Crystal	System	Theory	Remark	Result
Mo3Si film grown by thermal ALD from successive Mo(PF3)6, SiH4 and H2 exposures, in that order, on Si-terminated Mo3Si(110)	doses: 10 Pa for 2 s then 100 Pa for 10 s then 100 Pa for 10 s, with 5 s purges	a mean-field microkinetic model on rev-vdW-DF2 (worse than guessing on published processes)	this model missed its lab check; no growth of Mo3Si; that may be false, as this functional puts deposition too far uphill	net Mo growth per cycle (100 °C) 0.00 atoms/nm²; net Si growth per cycle (100 °C) 0.00 atoms/nm²; net Mo growth per cycle (200 °C) 0.00 atoms/nm²; net Si growth per cycle (200 °C) 0.00 atoms/nm²; net Mo growth per cycle (300 °C) 0.00 atoms/nm²; net Si growth per cycle (300 °C) 0.00 atoms/nm²
thermal ALD of Mo on Mo(110) from Mo(CO)6, then HCOOH	doses: 10 Pa for 2 s then 100 Pa for 10 s, with 5 s purges	a mean-field microkinetic model on r2SCAN+rVV10//rev-vdW-DF2 (worse than guessing on published processes)	this model missed its lab check; the model has no sink for the precursor's carbon, so any that stays limits growth; saturation is unsure, as dense layers rebuild the surface; no growth of Mo, with solid C favoured; that may be false, as this functional puts deposition too far uphill	net Mo growth per cycle (100 °C) 0.0064 atoms/nm²
thermal ALD of MoSi2 on Si-terminated tetragonal MoSi2(112) from MoCl4, then SiCl4, then H2	doses: 10 Pa for 2 s then 100 Pa for 10 s then 100 Pa for 10 s, with 5 s purges	a mean-field microkinetic model on optB88-vdW//rev-vdW-DF2 (worse than guessing on published processes)	this model missed its lab check; some by-products' volatility is assumed; self-limited growth, off the film's composition	net Mo growth per cycle (400 °C) 0.49 atoms/nm²; net Si growth per cycle (400 °C) 0.00 atoms/nm²